First-principles data

* Au7AgIn6Sn2 (Pmm2), gallium dopant on a tin site (Ga_Sn) (next to 2 Ag and 5 Au), 1 in 4: r²SCAN lattice constant a 3.701 Å, lattice constant b 8.476 Å, lattice constant c 10.71 Å, mean distance from the doped site to its 7 nearest neighbours 2.817 Å, change in volume per atom -1.503 %
* MgCd2STe2 (Cm), antimony dopant on a cadmium site (Sb_Cd) (site 3 of 4), 1 in 12: HSE lattice constant a 16.43 Å, lattice constant b 4.462 Å, lattice constant c 10.74 Å, mean distance from the doped site to its 4 nearest neighbours 3.049 Å, change in volume per atom 1.340 %